First-principles data

DFT-HSE06 gives In₂SnO₅ in Cmcm a formation energy of -1.61 eV/atom.
DFT-r2SCAN gives Pr₃Nd₂Ge₃ in P6₃/mcm a formation energy of -0.81 eV/atom.
DFT-r2SCAN gives Ag₂SO₂ in P2₁3 a formation energy of -0.69 eV/atom.
DFT-r2SCAN gives Sr4HfO6 in R-3c a formation energy of -3.22 eV/atom.
DFT-r2SCAN gives HgCd₃In₅Ga₃S₁₆ in R3m a formation energy of -0.72 eV/atom.
DFT-r2SCAN predicts that Ca3LaFe8As8 in C2/m has a formation energy of -0.61 eV/atom.
DFT-r2SCAN predicts that Y₃Ir₃Sn in Cmcm has a formation energy of -0.86 eV/atom.
DFT-r2SCAN gives Fe₃Al₂Si₃ in P-1 a formation energy of -0.29 eV/atom.
r2SCAN+rVV10 gives Zn₃As₂S₂ in C222 a formation energy of -0.56 eV/atom.
DFT-r2SCAN predicts that Mn4AlB5 in Cmcm has a formation energy of -0.38 eV/atom.
DFT-r2SCAN predicts that Cu4Pd12S7 in I-43m has a formation energy of -0.32 eV/atom.
DFT-r2SCAN predicts that TmCu₃I₃Cl₃ in C2/m has a formation energy of -1.17 eV/atom.
r2SCAN+rVV10 gives PrC12Br2 in Pmm2 a formation energy of -0.37 eV/atom.
DFT-HSE06 gives SrNb₂O₄ in Pbcm a formation energy of -2.73 eV/atom.
DFT-r2SCAN predicts that Sr₄GeSi in P4/mmm has a formation energy of -0.55 eV/atom.
DFT-r2SCAN gives hexagonal Ti₅Si₃ a formation energy of -0.80 eV/atom. In experiments on Ti5Si3 (P63/mcm), the formation enthalpy is -579.9 kJ/mol (hexagonal).
r2SCAN+rVV10 predicts that K28H26O in R3m has a formation energy of -0.34 eV/atom.
DFT-r2SCAN predicts that Hf₃ZrSi₄O₁₆ in P-4m2 has a formation energy of -3.44 eV/atom.
DFT-r2SCAN predicts that Cs₂Sn₂O₃ in I2₁3 has a formation energy of -1.57 eV/atom.
DFT-r2SCAN predicts that Cs₃Zn₃As₂P in Cmcm has a formation energy of -0.56 eV/atom.
r2SCAN+rVV10 gives Sc₁₅N₁₇ in P4/nmm a formation energy of -2.10 eV/atom.
DFT-r2SCAN gives Zn6Ga10Ge9N26 in P3 a formation energy of -0.40 eV/atom.
DFT-r2SCAN gives LiInTe₂ in Pna2₁ a formation energy of -0.78 eV/atom.
DFT-r2SCAN gives BeAl₂Si₃₄C₃₆ in Cm a formation energy of -0.27 eV/atom.